We ran rVV10 on C10H12N2O4 [P-1] and found that its formation energy from the elements is -0.43 eV per atom.
When rhombohedral Ba1 F6 Os1 [#148] is calculated with GGA-PBEsol, the formation energy from the elements is -2.52 eV per atom.
We ran MACE-MPA-0 (machine-learned potential) on tetragonal Cr1 Hf1 Pd6 [#123] and found that its formation energy from the elements is -0.48 eV per atom.
We ran PET-OMAD-S (machine-learned potential) on CdGaBiTe [R3m] and found that its formation energy from the elements is -0.14 eV per atom.
When trigonal H6 Mg1 Sr2 [#164] is calculated with mBEEF, the formation energy from the elements is -0.49 eV per atom.
We ran r2SCAN+SOC on Ta5V3N6 [C2/m] and found that its formation energy from the elements is -1.06 eV per atom.
We ran GGA-PBEsol on hexagonal Cs1 Sb1 Sr1 [#194] and found that its formation energy from the elements is -0.72 eV per atom.
When tetragonal Ag5 Al1 Zn4 [#123] is calculated with HSE06 (remark: doubtful: it includes the strain energy of another functional's geometry), the formation energy from the elements is -0.05 eV per atom.
We ran BEEF-vdW on orthorhombic Ca1 Cd2 S1 Se2 [#44] and found that its formation energy from the elements is -1.05 eV per atom.
We ran PET-OMat-S (machine-learned potential) on LaN2 [Fm-3m] and found that its formation energy from the elements is 0.25 eV per atom.
When tetragonal C1 O2 [#136] (started as P42/mnm) is calculated with r2SCAN+D3(BJ)-ATM, the formation energy from the elements is -1.40 eV per atom.
We ran SCAN+rVV10 on MoRe2B4 [Immm] (remark: doubtful: it includes the strain energy of another functional's geometry) and found that its formation energy from the elements is -0.13 eV per atom.
When tetragonal Ag1 Ni5 Se1 [#123] is calculated with SevenNet-0 (machine-learned potential), the formation energy from the elements is 0.07 eV per atom.
When hexagonal Ge1 Ir1 Ti1 [#187] is calculated with HSE06, the formation energy from the elements is -0.82 eV per atom.
When hexagonal As1 C2 Ge1 Mo4 [#187] is calculated with GGA-PBEsol, the formation energy from the elements is -0.16 eV per atom.
When orthorhombic Al3 Rh5 [#65] is calculated with r²SCAN, the formation energy from the elements is -0.80 eV per atom.
When tetragonal Al1 Ba1 O4 Pr1 [#107] is calculated with SevenNet-l3i5 (machine-learned potential) (remark: doubtful: it relaxed to a cell whose proportions differ from the given one's by over 8%), the formation energy from the elements is -3.01 eV per atom.
When TiMnIrNi [P42/mmc] is calculated with r²SCAN, the formation energy from the elements is -0.58 eV per atom.
We ran r²SCAN on Ca4N2BrI [R-3m] and found that its formation energy from the elements is -1.57 eV per atom.
When Ti2Nb2IrCu [P4/mmm] is calculated with AM05 (remark: doubtful: it includes the strain energy of another functional's geometry), the formation energy from the elements is -0.23 eV per atom.
When monoclinic O8 Sn1 Sr2 Ti2 [#12] is calculated with r²SCAN, the formation energy from the elements is -3.02 eV per atom.
We ran GGA-PBEsol on orthorhombic As4 Ge1 Hg2 Si1 [#39] and found that its formation energy from the elements is 0.06 eV per atom.
We ran r2SCAN+rVV10 on MnAu3Al [P21/m] (remark: doubtful: it includes the strain energy of another functional's geometry) and found that its formation energy from the elements is -0.34 eV per atom.
When orthorhombic Au4 Cu3 [#71] is calculated with HSE06, the formation energy from the elements is -0.08 eV per atom.
We ran r²SCAN on tetragonal Au1 Pb1 Zn2 [#123] and found that its formation energy from the elements is 0.04 eV per atom.
We ran HSE06 on rhombohedral B6 Nb1 Ta2 [#166] (remark: doubtful: it includes the strain energy of another functional's geometry) and found that its formation energy from the elements is -0.76 eV per atom.
We ran optB86b-vdW on YPt2Ge2 [P4/nmm] (remark: doubtful: it includes the strain energy of another functional's geometry) and found that its formation energy from the elements is -0.87 eV per atom.
When hexagonal Cu6 Pt1 Rh1 [#187] is calculated with rVV10 (remark: doubtful: it includes the strain energy of another functional's geometry), the formation energy from the elements is 0.00 eV per atom.
We ran GGA-PBEsol on tetragonal Co2 Ge4 Hf1 Ti1 [#99] and found that its formation energy from the elements is -0.53 eV per atom.
We ran GGA-PBEsol on Ti2HfTaC2N2 [C2/m] and found that its formation energy from the elements is -1.33 eV per atom.
We ran HSE06+D3(BJ) on C10H18Br2N4S2Sn [P-1] (remark: doubtful: it includes the strain energy of another functional's geometry) and found that its formation energy from the elements is -0.21 eV per atom.
We ran HSE06 on La2NiCu [P21/m] (remark: doubtful: it includes the strain energy of another functional's geometry) and found that its formation energy from the elements is -0.25 eV per atom.